1. amorphous In-Zn oxide (In:Zn = 1:1), 11 O atoms (those within 4 Å of the defect) at interstitial H (charge -1; as H on metal; nearest metals Zn at 1.7 Å, In at 1.8 Å, In at 3.1 Å, Zn at 3.1 Å and In at 3.3 Å): r2SCAN (remark: not checked against measurements; a learned potential made the glass; usually not the lowest form at this charge; includes a lasting rearrangement of the glass; without the cell's charged background, about 0.2 eV higher per unit of positive charge) initial-state contribution to the mean oxygen 1s binding-energy shift from the same atoms in the absence of the defect -0.03 eV
2. a-InGaZnO (In:Ga:Zn = 2:1:3), Ga atom (bonded to 4 O; 3.30 Å from the defect) at interstitial H (charge +1; as a hydroxyl; nearest metals Zn at 2.3 Å, In at 2.3 Å, Zn at 2.4 Å, Ga at 2.7 Å and Zn at 3.0 Å): r2SCAN (remark: such values missed their lab check; a learned potential made the glass) ⁷¹Ga QCC (C_Q) 16.7 MHz, electric field gradient asymmetry parameter 0.38
3. gaseous LaH2(OH), name: dihydrido(hydroxo)lanthanum: r2SCAN-D4//ωB97X-D3(BJ) (remark: not checked against measurements) VIE 8.16 eV, AIE (cation rearranges) 6.04 eV, VEA 0.64 eV, adiabatic electron affinity (AEA) 0.70 eV, VDE of the anion 0.78 eV
4. gaseous SnH3(SMe), name: trihydrido(methanethiolato)tin: B2GP-PLYP-D3(BJ)//ωB97X-D3(BJ) (remark: not checked against measurements) VIE 8.85 eV, IP_ad 8.51 eV, adiabatic electron affinity (AEA) 0.14 eV, VDE of the anion 1.51 eV